Simulation summary

PET-OMat-S (machine-learned potential) run on Co2Ag2Cu3 in Cm, Au substituting for Ag (next to 4 Ag, 5 Co and 3 Cu), 1 in 10 finished: substitution energy = -0.4 eV
HSE run on Ta3TiV2C6 in P3m1, carbon-site silicon (Si_{C}) (site 2 of 6), 1 of 24 replaced (remark: doubtful: the cells may differ in a second way, such as a distortion that only some of them made, so their differences needn't come from the stated change) finished: substitution energy = 3.9 eV
r²SCAN run on YAgPd6O8 in Pm-3, oxygen-site fluorine (F_{O}), 1 of 16 replaced finished: substitution energy = -0.2 eV
HSE run on Cu3Si in Pmmn, copper-site silver (Ag_{Cu}) (site 1 of 2), 1 of 24 replaced (remark: doubtful: it includes the strain energy of another functional's geometry) finished: substitution energy = 0.7 eV
GGA-PBEsol run on RhPd2 in I4/mmm, rhodium-site iridium (Ir_{Rh}), 1 of 9 replaced finished: substitution energy = 0.1 eV
HSE run on SrIrZnSn in R3m, tin-site antimony (Sb_{Sn}), 1 of 8 replaced (remark: doubtful) finished: substitution energy = -0.5 eV
optB88-vdW run on La2Rh3Zn in R-3m, zinc-site aluminum (Al_{Zn}), 1 of 4 replaced (remark: doubtful: it includes the strain energy of another functional's geometry) finished: substitution energy = -1.0 eV
HSE run on ScHf2Pt2 in P4/mbm, scandium-site titanium (Ti_{Sc}), 1 of 6 replaced finished: substitution energy = 0.4 eV